DFT results

Q: What does HSE06 hybrid DFT give for the S–vacancy pair moving on the O sublattice in zircon-type ZrSiO4 (path: the lowest for long-range travel, charge +2) (remark: not checked against measurements)?
A: The minimum eigenvalue of ΔP_ij = P_ij(saddle) − ⟨P_ij(ground state)⟩, averaged over orientations, P being the elastic dipole tensor (positive for expansion) is -7.9 eV, the middle eigenvalue of ΔP = P_saddle − ⟨P_ground state⟩, with ⟨ ⟩ the average over orientations (positive for lattice expansion) is 12.6 eV and the ΔP_max, largest principal elastic dipole of the transition state after subtracting the orientation-averaged ground-state dipole (positive for dilatation of the crystal) is 19.9 eV.

Q: What does DFT (PBEsol) give for La(i) migration in fluorite CaF2 (path: the lowest for long-range travel, charge +3) (remark: not checked against measurements)?
A: The minimum eigenvalue of ΔP_ij = P_ij(saddle) − ⟨P_ij(ground state)⟩, averaged over orientations, P being the elastic dipole tensor (positive for expansion) is 5.7 eV, the middle eigenvalue of ΔP = P_saddle − ⟨P_ground state⟩, with ⟨ ⟩ the average over orientations (positive for lattice expansion) is 10.1 eV and the ΔP_max, largest principal elastic dipole of the transition state after subtracting the orientation-averaged ground-state dipole (positive for dilatation of the crystal) is 11.6 eV.

Q: What does DFT (PBEsol) give for Ru(i) migration in sphalerite (ZnS) (path: the lowest for long-range travel, charge 0) (remark: not checked against measurements)?
A: The minimum eigenvalue of ΔP_ij = P_ij(saddle) − ⟨P_ij(ground state)⟩, averaged over orientations, P being the elastic dipole tensor (positive for expansion) is 0.6 eV, the middle eigenvalue of ΔP = P_saddle − ⟨P_ground state⟩, with ⟨ ⟩ the average over orientations (positive for lattice expansion) is 4.5 eV and the ΔP_max, largest principal elastic dipole of the transition state after subtracting the orientation-averaged ground-state dipole (positive for dilatation of the crystal) is 7.2 eV.

Q: What does r2SCAN meta-GGA give for Ar(i) migration in cassiterite (SnO2) (path: the lowest for long-range travel along one line, charge 0) (remark: not checked against measurements)?
A: The minimum eigenvalue of ΔP_ij = P_ij(saddle) − ⟨P_ij(ground state)⟩, averaged over orientations, P being the elastic dipole tensor (positive for expansion) is -0.6 eV, the middle eigenvalue of ΔP = P_saddle − ⟨P_ground state⟩, with ⟨ ⟩ the average over orientations (positive for lattice expansion) is 1.1 eV and the ΔP_max, largest principal elastic dipole of the transition state after subtracting the orientation-averaged ground-state dipole (positive for dilatation of the crystal) is 3.9 eV.

Q: What does r2SCAN meta-GGA give for the S–vacancy pair moving on the O sublattice in C-type Y2O3 (path: the lowest for long-range travel, charge +2) (remark: a rival form or path lies close; not checked against measurements)?
A: The minimum eigenvalue of ΔP_ij = P_ij(saddle) − ⟨P_ij(ground state)⟩, averaged over orientations, P being the elastic dipole tensor (positive for expansion) is -8.9 eV, the middle eigenvalue of ΔP = P_saddle − ⟨P_ground state⟩, with ⟨ ⟩ the average over orientations (positive for lattice expansion) is 7.6 eV and the ΔP_max, largest principal elastic dipole of the transition state after subtracting the orientation-averaged ground-state dipole (positive for dilatation of the crystal) is 11.3 eV.

Task: estimate the r2SCAN meta-GGA result for Ta migration by the vacancy mechanism in W (space group Im-3m) (path: the lowest for long-range travel, on W's site, paired with a vacancy of W) (remark: the same calculation in PBEsol missed its lab check).
Answer: minimum eigenvalue of ΔP_ij = P_ij(saddle) − ⟨P_ij(ground state)⟩, averaged over orientations, P being the elastic dipole tensor (positive for expansion) -4.7 eV, middle eigenvalue of ΔP = P_saddle − ⟨P_ground state⟩, with ⟨ ⟩ the average over orientations (positive for lattice expansion) 4.4 eV and ΔP_max, largest principal elastic dipole of the transition state after subtracting the orientation-averaged ground-state dipole (positive for dilatation of the crystal) 5.3 eV

Q: What does r2SCAN meta-GGA give for Al(i) migration in α-quartz GeO2 (path: the lowest for long-range travel, charge +1) (remark: not checked against measurements)?
A: The minimum eigenvalue of ΔP_ij = P_ij(saddle) − ⟨P_ij(ground state)⟩, averaged over orientations, P being the elastic dipole tensor (positive for expansion) is -11.4 eV, the middle eigenvalue of ΔP = P_saddle − ⟨P_ground state⟩, with ⟨ ⟩ the average over orientations (positive for lattice expansion) is -6.9 eV and the ΔP_max, largest principal elastic dipole of the transition state after subtracting the orientation-averaged ground-state dipole (positive for dilatation of the crystal) is -4.4 eV.

Task: estimate the HSE06 hybrid DFT result for F migration by the interstitial mechanism in zinc-blende GaSb (space group F-43m) (path: the lowest for long-range travel, charge -1) (remark: not checked against measurements).
Answer: minimum eigenvalue of ΔP_ij = P_ij(saddle) − ⟨P_ij(ground state)⟩, averaged over orientations, P being the elastic dipole tensor (positive for expansion) -3.7 eV, middle eigenvalue of ΔP = P_saddle − ⟨P_ground state⟩, with ⟨ ⟩ the average over orientations (positive for lattice expansion) 2.3 eV and ΔP_max, largest principal elastic dipole of the transition state after subtracting the orientation-averaged ground-state dipole (positive for dilatation of the crystal) 2.3 eV

Q: What does HSE06 hybrid DFT give for Si(i) migration in rhombohedral AlLaO3 (path: the lowest for long-range travel, charge 0) (remark: rough, as the host's stress is far from linear; depends on the cell's size; a rival form or path lies close; not checked against measurements)?
A: The minimum eigenvalue of ΔP_ij = P_ij(saddle) − ⟨P_ij(ground state)⟩, averaged over orientations, P being the elastic dipole tensor (positive for expansion) is 1.1 eV, the middle eigenvalue of ΔP = P_saddle − ⟨P_ground state⟩, with ⟨ ⟩ the average over orientations (positive for lattice expansion) is 10.5 eV and the ΔP_max, largest principal elastic dipole of the transition state after subtracting the orientation-averaged ground-state dipole (positive for dilatation of the crystal) is 39.1 eV.

Task: estimate the DFT (PBEsol) result for Pt(i) migration in HfSiO4 (space group I41/amd) (path: the lowest for long-range travel along one line, charge 0) (remark: not checked against measurements).
Answer: minimum eigenvalue of ΔP_ij = P_ij(saddle) − ⟨P_ij(ground state)⟩, averaged over orientations, P being the elastic dipole tensor (positive for expansion) -0.5 eV, middle eigenvalue of ΔP = P_saddle − ⟨P_ground state⟩, with ⟨ ⟩ the average over orientations (positive for lattice expansion) 0.2 eV and ΔP_max, largest principal elastic dipole of the transition state after subtracting the orientation-averaged ground-state dipole (positive for dilatation of the crystal) 5.4 eV

Task: estimate the DFT (PBEsol) result for Si(i) migration in zinc blende AlAs (space group F-43m) (path: the lowest for long-range travel, charge +2) (remark: not checked against measurements).
Answer: minimum eigenvalue of ΔP_ij = P_ij(saddle) − ⟨P_ij(ground state)⟩, averaged over orientations, P being the elastic dipole tensor (positive for expansion) -2.2 eV, middle eigenvalue of ΔP = P_saddle − ⟨P_ground state⟩, with ⟨ ⟩ the average over orientations (positive for lattice expansion) 6.2 eV and ΔP_max, largest principal elastic dipole of the transition state after subtracting the orientation-averaged ground-state dipole (positive for dilatation of the crystal) 6.2 eV

Task: estimate the HSE06 hybrid DFT result for Pd(i) migration in B4 ZnO (path: the lowest for long-range travel, charge 0) (remark: a rival form or path lies close; not checked against measurements).
Answer: minimum eigenvalue of ΔP_ij = P_ij(saddle) − ⟨P_ij(ground state)⟩, averaged over orientations, P being the elastic dipole tensor (positive for expansion) -1.4 eV, middle eigenvalue of ΔP = P_saddle − ⟨P_ground state⟩, with ⟨ ⟩ the average over orientations (positive for lattice expansion) 0.4 eV and ΔP_max, largest principal elastic dipole of the transition state after subtracting the orientation-averaged ground-state dipole (positive for dilatation of the crystal) 1.4 eV

Q: What does DFT (PBEsol) give for the C–vacancy pair moving on the N sublattice in Si2N2O (space group Cmc21) (path: the lowest for long-range travel along one line, charge 0) (remark: a rival form or path lies close; not checked against measurements)?
A: The minimum eigenvalue of ΔP_ij = P_ij(saddle) − ⟨P_ij(ground state)⟩, averaged over orientations, P being the elastic dipole tensor (positive for expansion) is -4.6 eV, the middle eigenvalue of ΔP = P_saddle − ⟨P_ground state⟩, with ⟨ ⟩ the average over orientations (positive for lattice expansion) is 8.0 eV and the ΔP_max, largest principal elastic dipole of the transition state after subtracting the orientation-averaged ground-state dipole (positive for dilatation of the crystal) is 10.7 eV.

Q: What does r2SCAN meta-GGA give for Ge migration by the interstitial mechanism in BN (space group F-43m) (path: the lowest for long-range travel, charge 0) (remark: not checked against measurements)?
A: The minimum eigenvalue of ΔP_ij = P_ij(saddle) − ⟨P_ij(ground state)⟩, averaged over orientations, P being the elastic dipole tensor (positive for expansion) is -14.8 eV, the middle eigenvalue of ΔP = P_saddle − ⟨P_ground state⟩, with ⟨ ⟩ the average over orientations (positive for lattice expansion) is -0.8 eV and the ΔP_max, largest principal elastic dipole of the transition state after subtracting the orientation-averaged ground-state dipole (positive for dilatation of the crystal) is 13.4 eV.

Task: estimate the r2SCAN meta-GGA result for Ru migration by the interstitial mechanism in anatase TiO2 (space group I41/amd) (path: the lowest for long-range travel, charge +4) (remark: a rival form or path lies close; the supercell may bias an open shell's anisotropy; not checked against measurements).
Answer: minimum eigenvalue of ΔP_ij = P_ij(saddle) − ⟨P_ij(ground state)⟩, averaged over orientations, P being the elastic dipole tensor (positive for expansion) -10.5 eV, middle eigenvalue of ΔP = P_saddle − ⟨P_ground state⟩, with ⟨ ⟩ the average over orientations (positive for lattice expansion) -3.6 eV and ΔP_max, largest principal elastic dipole of the transition state after subtracting the orientation-averaged ground-state dipole (positive for dilatation of the crystal) 3.0 eV

Task: estimate the HSE06 hybrid DFT result for Ta(i) migration in zinc blende InP (space group F-43m) (path: the lowest for long-range travel, charge +4) (remark: the same calculation in r2SCAN missed its lab check).
Answer: minimum eigenvalue of ΔP_ij = P_ij(saddle) − ⟨P_ij(ground state)⟩, averaged over orientations, P being the elastic dipole tensor (positive for expansion) 0.4 eV, middle eigenvalue of ΔP = P_saddle − ⟨P_ground state⟩, with ⟨ ⟩ the average over orientations (positive for lattice expansion) 2.8 eV and ΔP_max, largest principal elastic dipole of the transition state after subtracting the orientation-averaged ground-state dipole (positive for dilatation of the crystal) 2.8 eV

Q: What does DFT (PBEsol) give for K migration by the interstitial mechanism in zinc-blende GaAs (space group F-43m) (path: the lowest for long-range travel, charge +1) (remark: the same calculation in r2SCAN missed its lab check)?
A: The minimum eigenvalue of ΔP_ij = P_ij(saddle) − ⟨P_ij(ground state)⟩, averaged over orientations, P being the elastic dipole tensor (positive for expansion) is -4.6 eV, the middle eigenvalue of ΔP = P_saddle − ⟨P_ground state⟩, with ⟨ ⟩ the average over orientations (positive for lattice expansion) is -4.0 eV and the ΔP_max, largest principal elastic dipole of the transition state after subtracting the orientation-averaged ground-state dipole (positive for dilatation of the crystal) is 10.8 eV.

Task: estimate the r2SCAN meta-GGA result for the Mg–vacancy pair moving on the Ag sublattice in fcc Ag (path: the lowest for long-range travel) (remark: the same calculation in PBEsol missed its lab check).
Answer: minimum eigenvalue of ΔP_ij = P_ij(saddle) − ⟨P_ij(ground state)⟩, averaged over orientations, P being the elastic dipole tensor (positive for expansion) 0.0 eV, middle eigenvalue of ΔP = P_saddle − ⟨P_ground state⟩, with ⟨ ⟩ the average over orientations (positive for lattice expansion) 0.7 eV and ΔP_max, largest principal elastic dipole of the transition state after subtracting the orientation-averaged ground-state dipole (positive for dilatation of the crystal) 5.6 eV

Q: What does HSE06 hybrid DFT give for Au migration by the interstitial mechanism in hexagonal La2O3 (space group P-3m1) (path: the lowest for long-range travel within one plane, charge +1) (remark: a rival form or path lies close; not checked against measurements)?
A: The minimum eigenvalue of ΔP_ij = P_ij(saddle) − ⟨P_ij(ground state)⟩, averaged over orientations, P being the elastic dipole tensor (positive for expansion) is -6.1 eV, the middle eigenvalue of ΔP = P_saddle − ⟨P_ground state⟩, with ⟨ ⟩ the average over orientations (positive for lattice expansion) is -4.5 eV and the ΔP_max, largest principal elastic dipole of the transition state after subtracting the orientation-averaged ground-state dipole (positive for dilatation of the crystal) is -2.1 eV.

Task: estimate the r2SCAN meta-GGA result for W migration by the interstitial mechanism in wurtzite BeO (space group P63mc) (path: the lowest for long-range travel within one plane, charge +2) (remark: a rival form or path lies close; the supercell may bias an open shell's anisotropy; not checked against measurements).
Answer: minimum eigenvalue of ΔP_ij = P_ij(saddle) − ⟨P_ij(ground state)⟩, averaged over orientations, P being the elastic dipole tensor (positive for expansion) -6.9 eV, middle eigenvalue of ΔP = P_saddle − ⟨P_ground state⟩, with ⟨ ⟩ the average over orientations (positive for lattice expansion) 1.4 eV and ΔP_max, largest principal elastic dipole of the transition state after subtracting the orientation-averaged ground-state dipole (positive for dilatation of the crystal) 17.0 eV

Task: estimate the HSE06 hybrid DFT result for the Ge–vacancy pair moving on the Sc sublattice in cubic Sc2O3 (space group Ia-3) (path: the lowest for long-range travel, charge -2) (remark: a rival form or path lies close; not checked against measurements).
Answer: minimum eigenvalue of ΔP_ij = P_ij(saddle) − ⟨P_ij(ground state)⟩, averaged over orientations, P being the elastic dipole tensor (positive for expansion) -12.2 eV, middle eigenvalue of ΔP = P_saddle − ⟨P_ground state⟩, with ⟨ ⟩ the average over orientations (positive for lattice expansion) -3.1 eV and ΔP_max, largest principal elastic dipole of the transition state after subtracting the orientation-averaged ground-state dipole (positive for dilatation of the crystal) 6.6 eV

Q: What does r2SCAN meta-GGA give for the Ta–vacancy pair moving on the Ti sublattice in alpha-Ti (space group P63/mmc) (path: the lowest for long-range travel) (remark: a rival form or path lies close; the same calculation in PBEsol missed its lab check)?
A: The minimum eigenvalue of ΔP_ij = P_ij(saddle) − ⟨P_ij(ground state)⟩, averaged over orientations, P being the elastic dipole tensor (positive for expansion) is -6.1 eV, the middle eigenvalue of ΔP = P_saddle − ⟨P_ground state⟩, with ⟨ ⟩ the average over orientations (positive for lattice expansion) is -4.8 eV and the ΔP_max, largest principal elastic dipole of the transition state after subtracting the orientation-averaged ground-state dipole (positive for dilatation of the crystal) is 4.5 eV.

Q: What does r2SCAN meta-GGA give for Ca migration by the interstitial mechanism in Cu2O (space group Pn-3m) (path: the lowest for long-range travel, charge +2) (remark: a rival form or path lies close; not checked against measurements)?
A: The minimum eigenvalue of ΔP_ij = P_ij(saddle) − ⟨P_ij(ground state)⟩, averaged over orientations, P being the elastic dipole tensor (positive for expansion) is -11.3 eV, the middle eigenvalue of ΔP = P_saddle − ⟨P_ground state⟩, with ⟨ ⟩ the average over orientations (positive for lattice expansion) is -10.2 eV and the ΔP_max, largest principal elastic dipole of the transition state after subtracting the orientation-averaged ground-state dipole (positive for dilatation of the crystal) is -4.0 eV.